Computed values

formula, case, theory, remark, result
Ir(C2H4)2Cp adsorbed on Ir(111) precovered with 1.2 (Cp) per nm², 1.61 nm² cell, optB88-vdW//rev-vdW-DF2, the same calculation in rev-vdW-DF2 missed its lab check on clean surfaces, formation energy (against Ir(C2H4)2Cp(g)) -1.04 eV
CCO adsorbed on Al/Ru-terminated RuAl(110), -, RPBE//rev-vdW-DF2, the same calculation in rev-vdW-DF2 missed its lab check, "formation energy (against CH4(g), H2O(g) and H2(g)) 3.49 eV"